ScGa2AlO6 (R-3) / HSE06 / heat of formation -2.60 eV atom⁻¹